Within SevenNet-0+D3(BJ) (machine-learned potential), BaPbI [R-3m] (remark: without LO-TO splitting) is found to have a highest phonon wavenumber at q = 0 (without LO–TO splitting) of 116 cm⁻¹.
Within MACE-MPA-0 (machine-learned potential), TiCo2Al5 [P2/m] (remark: without LO-TO splitting) is found to have a highest phonon wavenumber at q = 0 (without LO–TO splitting) of 367 cm⁻¹.
Ba4Al [I4/m] was studied in GGA-PBEsol (remark: without LO-TO splitting), where its highest phonon wavenumber at q = 0 (without LO–TO splitting) equals 175 cm⁻¹.
Within PET-OMat-S (machine-learned potential), CuAl8 [I4/mmm] (remark: without LO-TO splitting) is found to have a highest phonon wavenumber at q = 0 (without LO–TO splitting) of 304 cm⁻¹.
Within r2SCAN+D3(BJ), C8H5ClN4 [P-1] (remark: without LO-TO splitting) is found to have a highest phonon wavenumber at q = 0 (without LO–TO splitting) of 3209 cm⁻¹.
Within HSEsol, RhCu2Al4 [Cmmm] (remark: without LO-TO splitting) is found to have a highest phonon wavenumber at q = 0 (without LO–TO splitting) of 380 cm⁻¹.
Within EAM (force field), Co4AgFe [Pmm2] (remark: without LO-TO splitting) is found to have a highest phonon wavenumber at q = 0 (without LO–TO splitting) of 289 cm⁻¹.
Sc4FePd2Zn [R-3m] was studied in GGA-PBEsol (remark: without LO-TO splitting), where its highest phonon wavenumber at q = 0 (without LO–TO splitting) equals 257 cm⁻¹.
Within PET-OMAD-S (machine-learned potential), InGa3N3Sb [P3m1] (remark: without LO-TO splitting) is found to have a highest phonon wavenumber at q = 0 (without LO–TO splitting) of 629 cm⁻¹.
Within MACE-MPA-0 (machine-learned potential), UPt4B [P6/mmm] (remark: without LO-TO splitting) is found to have a highest phonon wavenumber at q = 0 (without LO–TO splitting) of 568 cm⁻¹.
HgPb3S3Se [Pmmm] was studied in PET-MAD-S 1.6 (machine-learned potential) (remark: without LO-TO splitting), where its highest phonon wavenumber at q = 0 (without LO–TO splitting) equals 210 cm⁻¹.
Within PET-OMat-S (machine-learned potential), Hf5Ti3W6 [Pm] (remark: without LO-TO splitting) is found to have a highest phonon wavenumber at q = 0 (without LO–TO splitting) of 214 cm⁻¹.
SnSi4C5 [P3m1] was studied in GGA-PBEsol (remark: without LO-TO splitting), where its highest phonon wavenumber at q = 0 (without LO–TO splitting) equals 920 cm⁻¹.
Zr2MoGa2 [P4/mbm] was studied in PET-OMAD-S (machine-learned potential) (remark: without LO-TO splitting), where its highest phonon wavenumber at q = 0 (without LO–TO splitting) equals 295 cm⁻¹.
Within EAM (force field), FeCoNi2 [Pmm2] (remark: without LO-TO splitting) is found to have a highest phonon wavenumber at q = 0 (without LO–TO splitting) of 310 cm⁻¹.
UReB3 [P63/mmc] (+3.6% (0001) biaxial strain, out-of-plane dimension fixed) was studied in r²SCAN (remark: without LO-TO splitting), where its highest phonon wavenumber at q = 0 (without LO–TO splitting) equals 847 cm⁻¹.